Simulation summary

Q: What does DFT (r2SCAN) give for In$_3$PtLa$_3$Ge$_2$ [P$\bar{6}$2m, no. 189]?
A: The n(La 5d) per atom summed over filled states is 2.2, the E$_F$-referenced center of mass of the occupied La 5d partial DOS is -2.46 eV, the n(La 4f) per atom summed over filled states is 0.2, the E$_F$-referenced center of mass of the occupied La 4f partial DOS is -1.87 eV, the n(Pt 5d) per atom summed over filled states is 8.9 and the E$_F$-referenced center of mass of the occupied Pt 5d partial DOS is -3.59 eV.

Q: What does r²SCAN+U give for CrAgO$_2$F$_2$ [P2$_1$/m, no. 11]?
A: The n(F 2p) per atom summed over filled states is 5.6 and the fluorine 2p band centre (filled states only, valence band top at zero) is -4.19 eV.

Task: estimate the DFT (r2SCAN) result for GaGdF$_6$ [R$\bar{3}$, no. 148].
Answer: n(Ga 4p) per atom summed over filled states 0.5, gallium 4p band centre (filled states only, valence band top at zero) -3.13 eV, n(F 2p) per atom summed over filled states 5.6 and fluorine 2p band centre (filled states only, valence band top at zero) -1.54 eV

Task: estimate the r²SCAN+rVV10 result for Ba$_6$SbP$_2$I$_3$ [C2/m, no. 12].
Answer: n(P 3p) per atom summed over filled states 5.0, phosphorus 3p band centre (filled states only, valence band top at zero) -0.46 eV, n(I 5p) per atom summed over filled states 5.7 and iodine 5p band centre (filled states only, valence band top at zero) -3.56 eV

Q: What does DFT (r2SCAN) give for BiAu$_5$Pd$_6$ [Immm, no. 71]?
A: The n(Bi 6p) per atom summed over filled states is 3.0 and the E$_F$-referenced center of mass of the occupied Bi 6p partial DOS is -4.58 eV.

Task: estimate the DFT (r2SCAN) result for Mg4Ga2Bi [I-4m2].
Answer: n(Bi 6p) per atom summed over filled states 4.4 and E$_F$-referenced center of mass of the occupied Bi 6p partial DOS -2.96 eV

Task: estimate the DFT (r2SCAN) result for Cu6Ag [Immm].
Answer: n(Cu 3d) per atom summed over filled states 9.8, E$_F$-referenced center of mass of the occupied Cu 3d partial DOS -2.91 eV, n(Ag 4d) per atom summed over filled states 9.8 and E$_F$-referenced center of mass of the occupied Ag 4d partial DOS -5.27 eV

Q: What does DFT (r2SCAN) give for Ta$_7$AlN$_8$ [Fm$\bar{3}$m, no. 225]?
A: The n(Al 3p) per atom summed over filled states is 0.6, the E$_F$-referenced center of mass of the occupied Al 3p partial DOS is -8.01 eV, the n(Ta 5d) per atom summed over filled states is 3.4, the E$_F$-referenced center of mass of the occupied Ta 5d partial DOS is -4.68 eV, the n(N 2p) per atom summed over filled states is 4.2 and the E$_F$-referenced center of mass of the occupied N 2p partial DOS is -6.69 eV.

Task: estimate the DFT (r2SCAN) result for Al$_2$Co$_3$Mg [P4/mmm, no. 123].
Answer: n(Co 3d) per atom summed over filled states 8.1, E$_F$-referenced center of mass of the occupied Co 3d partial DOS -1.52 eV, n(Al 3p) per atom summed over filled states 2.4 and E$_F$-referenced center of mass of the occupied Al 3p partial DOS -3.93 eV

Q: What does DFT (r2SCAN) give for Mg$_5$Y$_4$ [I4/mmm, no. 139]?
A: The n(Y 4d) per atom summed over filled states is 2.4 and the E$_F$-referenced center of mass of the occupied Y 4d partial DOS is -1.00 eV.

Q: What does DFT (r2SCAN) give for V$_2$RhSe$_4$ [C2/m, no. 12]?
A: The n(Rh 4d) per atom summed over filled states is 8.0, the E$_F$-referenced center of mass of the occupied Rh 4d partial DOS is -2.89 eV, the n(V 3d) per atom summed over filled states is 3.8, the E$_F$-referenced center of mass of the occupied V 3d partial DOS is -1.87 eV, the n(Se 4p) per atom summed over filled states is 4.5 and the E$_F$-referenced center of mass of the occupied Se 4p partial DOS is -3.89 eV.

Task: estimate the DFT (r2SCAN) result for Ru$_7$Zr$_4$As$_6$ [Im$\bar{3}$m, no. 229].
Answer: n(As 4p) per atom summed over filled states 3.5 and E$_F$-referenced center of mass of the occupied As 4p partial DOS -4.86 eV